Simulation summary

reaction C2* → 2 C* on Si-terminated tetragonal MoSi2(112)
functional: optB88-vdW//rev-vdW-DF2
remark: not checked against measurements; the surface itself rearranges
energy change of the surface reaction, each species adsorbed on its own: 0.42 eV

dissociation of adsorbed CCCC into adsorbed CCC and adsorbed atomic carbon on the Si-terminated (111) surface of C54 TiSi₂
functional: rev-vdW-DF2
remark: not checked against measurements; the surface itself rearranges
energy change of the surface reaction, each species adsorbed on its own: -0.51 eV

OH-terminated amorphous SiO₂ (4.1 OH nm⁻²), reaction O-H* + Si(OH)(OtBu)3 → O-Si(OtBu)3* + H2O (Si(OH)(OtBu)3 = tris(tert-butoxy)(hydroxy)silane), 1.45 nm² cell
functional: rev-vdW-DF2//r²SCAN+rVV10
remark: not checked against measurements; one patch of a glass that a learned potential made; the slab has a lower form
ΔE_rxn (separated reactants → adsorbed products): -1.05 eV
overall energy change of reaction from isolated reactants to isolated products: -0.96 eV
ΔE_des (gaseous product): 0.09 eV

reaction Mo(Cp)* + O* → Mo(cyclo[CCHCHCHCH])* + OH* on Mo(321)
functional: r²SCAN+rVV10//rev-vdW-DF2
remark: this method puts whole depositions too far uphill
energy change of the surface reaction, each species adsorbed on its own: 0.27 eV

Si(100)-(2×1) slab fully H-capped at the dimers, one H per dimer atom, etch step H(g) → H (on its neighbour Ge), with the surface's Si-Ge parted (the first reaction of H• near the Si-Ge back bond of (*Ge)2(*SiH)SiH; Ge in place of two of the site's Si neighbours), 1.18 nm² cell
functional: RPBE//r²SCAN+rVV10
remark: not checked against measurements
reaction energy referenced to the separated reactants: -0.76 eV

the reaction CH3NH* → CH3* + NH* on Si-terminated ZrSi2(021) (axes c < a < b)
functional: r²SCAN+rVV10//rev-vdW-DF2
remark: not checked against measurements
energy change of the surface reaction, each species adsorbed on its own: -0.84 eV

COOH* → CO* + OH* on Ru(0001)
functional: rev-vdW-DF2
remark: not checked against measurements
energy change of the surface reaction, each species adsorbed on its own: -0.81 eV

(0001) surface of β-Si₃N₄ covered by 6.0 NH₂ and 6.0 NH per nm², reaction N-SiCl3* + N2H4 → N-SiCl2(NHNH2)* + HCl (co-reactant's ligand exchange; following N-H* + SiCl4 → N-SiCl3* + HCl; the grafted Si is bonded to one NH of the surface), 1.50 nm² cell
functional: rev-vdW-DF2//r²SCAN+rVV10
remark: not checked against measurements; other bonds change too
reaction energy after desorption of the gaseous product, relative to the separated reactants: 0.31 eV
reaction energy to the adsorbed product state, referenced to the separated reactants, before desorption: -0.76 eV
desorption energy of the volatile product: 1.07 eV

bare copper(111), reaction HfCp(NMe2)3 → C11H22HfN3* + H* (by C-H scission; HfCp(NMe2)3 = (cyclopentadienyl)tris(dimethylamido)hafnium) at a full inhibitor layer of methanesulfonic acid (bound by MeSO3H → CH3SO3* + ½ H2; 5.4 per nm²), less one molecule per cell,, 1.48 nm² cell
functional: r²SCAN+rVV10
remark: not checked against measurements; the inhibitors move aside, over an unknown barrier; the reference layer relaxed to a lower form
ΔE_rxn (separated reactants → adsorbed products): -1.12 eV

bare tungsten(110), reaction SiMe3(NHSiMe3) → Si2C5H16N* + CH3* (SiMe3(NHSiMe3) = hexamethyldisilazane), 1.13 nm² cell
functional: rev-vdW-DF2//r²SCAN+rVV10
remark: not checked against measurements
energy change from isolated reactants to adsorbed products, surface annealed: -1.82 eV

reaction Ir(MeCp)(cod)* → Ir(cyclo[C(CH2)CHCHCHCH])(cod)* + H* on Ir(111), cod: 1,5-cyclooctadiene
functional: RPBE//rev-vdW-DF2
remark: this method puts whole depositions too far uphill
energy change of the surface reaction, each species adsorbed on its own: -1.47 eV

the reaction TiNI3* → TiNI2* + I* on N/Ti-terminated TiN(100)
functional: rev-vdW-DF2
remark: this method puts whole depositions too far uphill
energy change of the surface reaction, each species adsorbed on its own: 0.10 eV

bond-breaking step that turns adsorbed CH₃CH(CH₃)NCHCHNC(CH₃)CH₃ into adsorbed CH₃CH(CH₃)NCHCHNC(CH₂)CH₃ plus hydrogen adatom on Al/Co-terminated CoAl(110)
functional: RPBE//rev-vdW-DF2
remark: not checked against measurements
energy change of the surface reaction, each species adsorbed on its own: -0.46 eV

surface reaction MoO₂NBr(ads) + H(ads) → MoO₂N(ads) + HBr(ads) on Mo/N-terminated β-Mo₂N(001)
functional: rev-vdW-DF2
remark: this method puts whole depositions too far uphill
energy change of the surface reaction, each species adsorbed on its own: 1.83 eV

reaction Rh(acac)(CO)2* → Rh(acac)(CO)* + CO* on Al/Rh-terminated RhAl(110), acac: acetylacetonate
functional: r²SCAN+rVV10//rev-vdW-DF2
remark: this method puts whole depositions too far uphill
energy change of the surface reaction, each species adsorbed on its own: -0.69 eV

OH-terminated amorphous HfO₂ (6.7 OH nm⁻²), reaction HCOOH → O2CH* + H* (by O-H scission), 1.19 nm² cell
functional: rev-vdW-DF2//r²SCAN+rVV10
remark: not checked against measurements; one patch of a glass that a learned potential made; other bonds change too
ΔE_rxn (separated reactants → adsorbed products): -1.28 eV

the reaction RuCp2* → Ru(Cp)* + (Cp)* on Al-terminated RuAl(100)
functional: RPBE//rev-vdW-DF2
remark: this method puts whole depositions too far uphill
energy change of the surface reaction, each species adsorbed on its own: -1.48 eV

dissociation of adsorbed Ta(C₂H₅)Br₄ into Ta(C₂H₄)Br₄* and H* on Al-terminated Al₃Ta(110)
functional: rev-vdW-DF2
remark: this method puts whole depositions too far uphill
energy change of the surface reaction, each species adsorbed on its own: 0.33 eV

elementary step NH₃* → NH₂* + H* on the Si-terminated (011) surface of PtSi (axes b < a < c)
functional: optB88-vdW//rev-vdW-DF2
remark: not checked against measurements
energy change of the surface reaction, each species adsorbed on its own: -0.67 eV

clean GaN(112̄0) surface, reaction Al (adatom) + Ga (top layer) → Al (top layer) + Ga (adatom) (an adatom's exchange into the top layer), 1.14 nm² cell
functional: RPBE//r²SCAN+rVV10
remark: not checked against measurements
energy of reaction: -1.70 eV

the reaction NH* → H* + N* on Co(0001)
functional: rev-vdW-DF2
remark: not checked against measurements
energy change of the surface reaction, each species adsorbed on its own: 0.06 eV

the reaction H2O* + Cl* → HCl* + OH* on Al/Sc-terminated Al3Sc(111)
functional: r²SCAN+rVV10//rev-vdW-DF2
remark: not checked against measurements
energy change of the surface reaction, each species adsorbed on its own: 0.63 eV

NiAl(110) with a terrace Cl coverage of 1.1 nm⁻², etch step *AlCl + *Cl → AlCl2(g) (the Al is an adatom, and takes Cl from the terrace), 0.92 nm² cell
functional: RPBE//r²SCAN+rVV10
remark: not checked against measurements; the open-shell product is less sure
ΔE to the separated products: 1.70 eV
energy to desorb the gaseous product: 2.25 eV

formation of SiI₂* and dmap* from SiI₂OCH(CH₂N(CH₃)₂)(CH₃)* on the Ni-terminated (100) facet of δ-Ni₂Si (indexed with b < a < c), dmap: 1-dimethylamino-2-propoxide
functional: optB88-vdW//rev-vdW-DF2
remark: not checked against measurements; a bond is so stretched that an adsorbate may be little more than its pieces
energy change of the surface reaction, each species adsorbed on its own: 0.24 eV

the reaction CH3N* → CH3* + N* on Si-terminated MnP-type RhSi(011) (axes b < a < c)
functional: rev-vdW-DF2
remark: not checked against measurements
energy change of the surface reaction, each species adsorbed on its own: -0.02 eV

elementary step NbBr₅* + SiH₃* → NbBr₄* + SiH₃Br* on Si-terminated NbSi₂(101̄2)
functional: optB88-vdW//rev-vdW-DF2
remark: this method puts whole depositions too far uphill
energy change of the surface reaction, each species adsorbed on its own: -0.08 eV

CHCHCHCHCH* + O* → CHCHCCHCH* + OH* on Ni(111)
functional: rev-vdW-DF2
remark: not checked against measurements
energy change of the surface reaction, each species adsorbed on its own: 0.02 eV

the reaction Rh(cod)* → Rh* + cod* on Rh(211), cod: 1,5-cyclooctadiene
functional: RPBE//rev-vdW-DF2
remark: this method puts whole depositions too far uphill
energy change of the surface reaction, each species adsorbed on its own: 0.27 eV

hydrogenated amorphous silicon carbonitride (SiCN:H) with 21% H (modelled as Si46N32C26H28), reaction Si-H + HF → Si-F + H2 of one molecule with one Si-H bond, at one 1.49 Å bond picked as typical, with the attacked Si bonded to H at 1.49, N at 1.81, C at 1.94 and C at 2.13 Å, and the leaving H to 1 Si
functional: PBE0-D3(BJ) on r²SCAN+rVV10 geometries
remark: the same calculation in r2SCAN+rVV10 missed its lab check on reaction energies; the glass is a bond-switching model; this glass's gap and easiest reactions may be those of defects
reaction energy (relative to the gas-phase molecule and pristine glass, by-product in the gas phase, negative if exothermic): -1.28 eV

reaction Ti(N(CH3)2)3(Cp)* → Ti(N(CH3)2)3* + (Cp)* on Si-terminated TiSi(210) (axes b < c < a)
functional: r²SCAN+rVV10//rev-vdW-DF2
remark: this method puts whole depositions too far uphill
energy change of the surface reaction, each species adsorbed on its own: -1.59 eV

bond-breaking step that turns adsorbed CH₃CCHCCH into adsorbed CH₂CCHCCH plus hydrogen adatom on Co/Si-terminated CoSi(100)
functional: RPBE//rev-vdW-DF2
remark: not checked against measurements
energy change of the surface reaction, each species adsorbed on its own: 0.65 eV

hydroxylated wurtzite ZnO(0001), with 5.6 bridging OH per nm², etch step *Zn + *OH + HF(g) → *Zn-F + H2O(g) (HF turning OH into H2O), 1.08 nm² cell
functional: ωB97M-V//r²SCAN+rVV10
remark: not checked against measurements; the polar slab has an unscreened field; the product is barely a minimum
reaction energy to the adsorbed products, referenced to the separated reactants, excluding desorption: -1.18 eV
energy to desorb the gaseous product: 0.77 eV